DFT results

crystal & space group & functional & lowest zone-centre optic mode frequency (negative when imaginary) [cm^-1] \\
\hline
tetragonal Mg-Ag-Zn compound MgAgZn2 & P4/mmm, #123 & DFT-HSE06 & 94.85 \\
hexagonal Ti-Cu-Pt-Ga compound Ti2CuPtGa2 & P-6m2, #187 & SevenNet-l3i5 (machine-learned potential) & 42.10 \\